DFT results

When a neutral Al-on-Sc antisite defect (site 3 of 3) in ordered Sc0.6In0.2Al0.2N in R3m, no. 160 (30-atom cell, μ_i = μ_i(pure element)) is calculated with PBE, the formation energy E_f is 2.07 eV.
When a freestanding sheet of ordered In0.5Ga0.5Te0.75Se0.25 is calculated with PBEsol (remark: doubtful), the ionization energy is 5.39 eV.
We ran PBE on Cl incorporated on the S sublattice (site 4 of 4) in CdZn2S3 in R3, no. 146 (site fraction 1/12) and found that its lattice parameter a is 6.950 Å, its length of lattice vector c is 19.66 Å, its avg. dopant–NN distance (4 neighbors) is 2.678 Å and its atomic volume change ΔΩ/Ω_0 is 3.397 %.
We ran PBEsol+U on WTiO4 (100) in I-4m2, no. 119 (t_film = 3.9 Å) (remark: doubtful: it includes the strain energy of another functional's geometry) and found that its E_surf is 0.97 J m-2.